harmonic transition-state theory on RPBE//rev-vdW-DF2 gives Ta(CH<sub>3</sub>)(NH)Cl<sub>2</sub>* → Ta(NH)Cl<sub>2</sub>* + CH<sub>3</sub>* on the N-terminated ε-TaN(10-11) surface (remark: the barrier may be far too high, as the path may not begin at the reactant's lowest pose; DFT didn't follow the whole path) a log10 of the rate constant of the forward reaction in s⁻¹ at 200 °C of 3.5, a log10 of the rate constant of the forward reaction in s⁻¹ at 300 °C of 5.1, a log10 of the rate constant of the forward reaction in s⁻¹ at 400 °C of 6.2 and a lg(k<sub>rev</sub>/s⁻¹) at 300 °C, site-normalised, unit coverages of -0.6.
ωB97X-D3(BJ) gives the gas-phase protolysis Pt(CH3)3Cp + CH3SH → Pt(CH3S)(CH3)2Cp + CH4 a reaction entropy ΔS<sub>r</sub> (298 K, 1 bar) of -40.8 J/(mol K) and a change in zero-point energy on reaction of 4.1 kJ mol⁻¹.
r²SCAN ΔSCF gives an Al–N defect pair (Al<sub>Mg</sub>–N<sub>O</sub>) in rock-salt MgO (charge 0, atom: Mg with 1 N at 2.07 Å and 5 O at 2.11 to 2.14 Å, 2.1 Å from the defect) (remark: such values missed their lab check, which had only other elements; the frozen core may make Mg's shifts 10 to 20% too large) a Mg 2p core-level shift relative to the perfect crystal of -0.53 eV, a Mg 2p initial-state CLS vs. defect-free bulk of -0.44 eV and a final-state contribution to the Mg 2p core-level shift relative to the perfect crystal of -0.09 eV.
harmonic transition-state theory on rev-vdW-DF2 predicts that the surface step Ir(acac)3* → Ir(CH<sub>3</sub>C(O)CC(CH<sub>3</sub>)O)(acac)2* + H* on a slab of Ir(111) carrying 3.7 preadsorbed CO per nm² (1.61 nm² cell, acac: acetylacetonate) (remark: this method missed its lab check on clean surfaces' barriers; any barrier to entering the layer is left out; may be too fast, as any rise to the separated fragments isn't counted) has a log10 γ (reaction probability per gas-phase collision with the surface, no blocking by the layer, 300 °C) of 0.0.
LAK on r²SCAN geometries predicts that an In atom (bonded to 6 O; to 5 O without the defect; 3.83 Å from the defect) at interstitial H (charge -1; as H on metal; nearest metals In at 1.8 Å, In at 1.9 Å, Zn at 2.6 Å, In at 3.2 Å and Zn at 3.5 Å) in amorphous oxide of In and Zn in the atomic ratio 2:1 (remark: such values missed their lab check, which had only other elements; a learned potential made the glass; usually not the lowest form at this charge) has a ¹¹⁵In quadrupole coupling C_Q (eQV_zz/h) of -121 MHz.
DD-RSH-CAM gives a P dopant on an Al site (P<sub>Al</sub>) in ordered In<sub>0.125</sub>Al<sub>0.875</sub>N in No. 8 (ordered compound, not a random alloy, Wyckoff site 2a, 4 × N at d<sub>avg</sub> = 1.91 Å) a lowest stable defect charge state of -2 e.
r²SCAN gives a regular Si-O bond near the HfO<sub>2</sub>/Si(001) interface (0.4 Å into the Si from interface 1, the upper (001) face of Si against HfO2, total charge 0, reaction: Si-O + H2O → Si-OH + H-O) (remark: one path at one site in one model; the bonds that change differ from those named; not checked against measurements) an E<sub>a</sub> (forward) of 1.49 eV, a reverse activation energy of 0.79 eV and an E<sub>FS</sub> − E<sub>IS</sub> of 0.71 eV.
r²SCAN predicts that a Sb dopant on a La site (Sb<sub>La</sub>) in hexagonal La<sub>2</sub>O<sub>3</sub> in No. 164 (total spin moment of 0 μB in the +2 charge state and 1 μB in the +1 charge state, with a metastable structure in the +2 charge state) (remark: one charge is never the lowest (negative U); such values missed their lab check) has an E(q = +2, R<sub>eq</sub> of q = +1) − E(q = +2, R<sub>eq</sub> of q = +2) of 0.99 eV, a S (q = +2, from the q = +1 geometry) of 38, an effective phonon energy ħΩ in charge state +2, along the +2/+1 configuration coordinate of 21 meV, an E(q = +1, R<sub>eq</sub> of q = +2) − E(q = +1, R<sub>eq</sub> of q = +1) of 1.47 eV, a S (q = +1, from the q = +2 geometry) of 48 and an effective phonon energy ħΩ in charge state +1, along the +2/+1 configuration coordinate of 27 meV.